First-principles data

PbZr$_3$O$_8$ (C222) was studied in HSE06, where its formation energy referenced to the I41/amd phases of PbO$_2$ and ZrO$_2$ equals 16.37 meV/atom.